Computed values

gas-phase reaction e + As(NH$_2$) → As⁺ + NH$_2$ + 2e | PBE0-D3(BJ)//ωB97X-D3(BJ) (remark: not checked against measurements; a ground state's spin is unsure; an atom's spin-orbit lowering may be too small) | thermochemical reaction threshold ΔE(0 K): 12.46 eV
AsH$_2$ + Cl⁻ channel of DEA to gaseous AsH$_2$Cl | PBE0-D3(BJ)//ωB97X-D3(BJ) (remark: not checked against measurements) | thermochemical reaction threshold ΔE(0 K): -0.38 eV